Calculations on the point defect V_{Sn}[0] in SnTiSe4 [P3m1] (24-atom cell, from the pure elements) with LDA (remark: doubtful: it includes the strain energy of another functional's geometry) yield a formation energy of 2.5 eV.

Calculations on a (100)-oriented Pd2SrAs2 surface [P4/nmm] (6.6 Å film) with GGA-PBEsol yield a density of states within about 0.2 eV of the Fermi level of 0.669 states/eV per atom.

With PBEsol+D3(BJ), we obtain for a (11-20)-oriented BiSb surface [R3m] (4.5 Å film) a surface energy of 0.6 J/m2.

Calculations on a (111) film of Al (about 12 Å thick, with In for the outermost Al) with GGA-PBE yield a work function of 3.6 eV.

With PBEsol+D3(BJ), we obtain for a sheet of Ga2TeSe [P3m1] (2 layers) (remark: doubtful) an ionization energy of 4.8 eV.

Calculations on the point defect Bi_{W} (site 2 of 2) in ordered W0.5Mo0.5S0.25Se1.75 [P3m1] (1 in 6) with TPSS (remark: doubtful: it includes the strain energy of another functional's geometry) yield a substitution energy of 4.6 eV.

Calculations on a 2D sheet of 1T-PtSe2 (2 layers) with LDA+SOC yield an electron affinity of 4.9 eV.

With WC, we obtain for the point defect V_{Sn}[0] (site 1 of 2) in ordered Sn0.25Ge0.375Si0.375 [Pm] (32-atom cell, from the pure elements) (remark: doubtful: it includes the strain energy of another functional's geometry) a formation energy of 1.7 eV.

With RPBE, we obtain for the point defect V_{Si}[0] in SiC7 [P-42m] (under -1% of biaxial strain in the (001) plane, 32-atom cell) a net spin moment of the cell of 2 μB and a largest spin moment on one atom of 0.228 μB.

Calculations on KRbS3 [Cmc2_1] with PET-OMAD-S (machine-learned potential) yield a volume of 28 Å³/atom.

With GGA-PBEsol, we obtain for a (110)-oriented TiLiO2 surface [P4/mmm] (10.5 Å film) a surface energy of 1.0 J/m2.

With PBEsol+D3, we obtain for the point defect V_{S}[0] (site 2 of 3) in ordered ZnS0.75Se0.25 [P3m1] (32-atom cell) a computed widest gap near the Fermi level of 1.229 eV and a computed gap between filled and empty levels of 1.229 eV.

Calculations on ordered MgZnSn0.5Si0.5O4 [Imm2] with MACE-MPA-0 (machine-learned potential) yield a shear modulus (Hill average) of 57.58 GPa, a Young's modulus (Hill average) of 153.7 GPa, a highest zone-centre vibration of the computed cell of 727.8 cm⁻¹ and an energy of mixing from MgZnSnO4 and MgZnSiO4 in the Imma structure of 19.78 meV/atom.

Calculations on the point defect As_{Nb}[0] (site 2 of 2) in MoNbAs2 [P-3m1] (32-atom cell, from the pure elements) with TPSS (remark: doubtful: it includes the strain energy of another functional's geometry) yield a formation energy of 3.6 eV.

Calculations on a (0001)-oriented Ga2Li3 surface [R-3m] (4.6 Å film) with LDA (remark: doubtful) yield a work function of 2.3 eV.

With GGA-PBEsol, we obtain for CoNb2O6 [C2/m] a density of 5.273 g/cm³, a mean distance to the nearest neighbour of 1.865 Å, a lattice constant a of 9.752 Å, a lattice constant b of 3.730 Å, a lattice constant c of 6.493 Å and a β of the conventional cell of 114.7 °. In experiments on CoNb2O6 (Pbcn), the density is 5.56 g/cm³.

With LDA, we obtain for Be2LaScO5 [Cc] a hole mass (harmonic mean over directions) of 1.237 m_e.

With MACE-MPA-0+D3(BJ) (machine-learned potential), we obtain for the point defect Pb_{Al} in ordered Mg0.5Zn0.5Al2O4 [I-4m2] (1 in 8) a substitution energy of 7.7 eV.

With SevenNet-l3i5 (machine-learned potential), we obtain for a (010)-oriented TiTaO4 surface [Cmmm] (3.4 Å film) a surface energy of 0.8 J/m2.

With r2SCAN+rVV10, we obtain for a sheet of BN [P-6m2] (2 layers) (remark: doubtful: two programs disagree under rev-vdW-DF2) a mean electron effective mass of 0.48 m_e.

Calculations on the point defect V_{In}[0] (6-fold site) in ordered InGa0.5Al0.5O3 [P1] (30-atom cell) with GGA-PBEsol yield a mean outward shift of the defect site's first shell of neighbours of 0.155 Å and a largest shift of a host atom of 0.384 Å.

Calculations on a 2D sheet of 2H-SnS2 (1 layer) with LDA yield a formation energy of -0.5 eV/atom.

With SevenNet-l3i5 (machine-learned potential), we obtain for a (110)-oriented AlIrMnTa surface [F-43m] (4.3 Å film) a surface energy of 1.9 J/m2.

With LDA, we obtain for a (110)-oriented ZrNbCN surface [P4/mmm] (9.0 Å film) a work function of 3.4 eV.

Calculations on the point defect La_{Cd} in Zn2CdO3 [P3m1] (1 in 4) with GGA-PBEsol (remark: doubtful: it includes the strain energy of another functional's geometry) yield a substitution energy of -4.4 eV.

Calculations on the point defect Nb_{Hf} in ordered Hf0.5Ti0.5Te2 [P-3m1] (1 in 4) with optB86b-vdW yield a density of states within about 0.4 eV of the Fermi level of 0.447 states/eV per atom.

With GGA-PBE, we obtain for the (010) surface of HfTiSi4 [Amm2] (5.4 Å film) a density of states within about 0.2 eV of the Fermi level of 0.817 states/eV per atom.

Calculations on a (11-20)-oriented KO3Br surface [R3m] (17.8 Å film) with PBEsol+D3 (remark: doubtful: it includes the strain energy of another functional's geometry) yield a surface energy of 0.4 J/m2.

With MACE-MPA-0 (machine-learned potential), we obtain for the point defect Ta_{Ti} in NbTiSiGe [Cm] (1 in 8) a substitution energy of 0.6 eV.

With GGA-PBE, we obtain for ordered Hf0.5Ti0.5N [P-6m2] an elastic constant C13 of 112.1 GPa, an elastic constant C33 of 578.9 GPa, an elastic constant C44 of 97.19 GPa, a Poisson's ratio (Hill average) of 0.261, a longitudinal speed of sound in a polycrystal of 6.816 km/s and a transverse speed of sound in a polycrystal of 3.877 km/s.

Calculations on Ir2AgMn9N3 [P-3m1] with LDA (remark: doubtful: it includes the strain energy of another functional's geometry) yield a formation energy of -0.1 eV/atom.

Calculations on As substituting for Si (site 4 of 9) in GeSi9C4 [Cm] (1 in 18) with GFN1-xTB (tight binding) yield a density of states within about 0.4 eV of the Fermi level of 0.190 states/eV per atom.